* orthorhombic Hf3ZrSb4O2 (space group Amm2): DFT-PBEsol cell volume per atom 32.0 Å³ per atom